First-principles data

With PET-OMAD-S (machine-learned potential), we obtain for Zr2AuB2 [Cmmm] a VRH shear modulus G of 84.57 GPa, a VRH-averaged elastic modulus E of 214.8 GPa, a Poisson's ratio νH in the Hill approximation of 0.270, a polycrystalline longitudinal elastic wave velocity vl of 5.288 km/s, a polycrystalline shear wave velocity of 2.969 km/s and a Debye temperature from elastic wave velocities of 409.3 K.